[PBE0-1/3] C30H18 (P21/c, no. 14), external pressure of 4 GPa: calculated min. direct gap = 4.174 eV
[DFT-HSE06] potassium thallium chloride KTlCl4 (I41/a, no. 88), +3% (100) biaxial strain: calculated min. direct gap = 3.823 eV, E(ε) − E(0) = 2.102 meV/atom, average in-plane normal stress (+ tensile, − compressive) = 0.386 GPa
[HISS+SOC] C24H15BiF6O8S8 (P-1, no. 2): calculated min. direct gap = 0.810 eV
[optB88-vdW] strontium gallium oxide Sr3Ga2O6 (R-3c, no. 167): calculated min. direct gap = 2.644 eV